Simulation summary

Ni3Sn4 in C2/m / PBE+D3 / compression modulus: 109 GPa